Compound  Space group  System  Method  Remark  Result
ordered GaP0.5Sb0.5  C2/m  -  SOGGA11  -  V/N 20.4 Å³/atom
NbPd2Zn3  P4mm  -  PBEsol+DMFT  -  calculated bandgap 0.00 eV
As2In4NP  Cm  uniaxially strained by +3% along [001], zero transverse strain  DFT-PBEsol  without LO-TO splitting  highest-frequency Γ mode without LO–TO splitting 433 cm^-1
In4AlP3As2  R3m  -  SCAN+rVV10  -  calculated bandgap 0.67 eV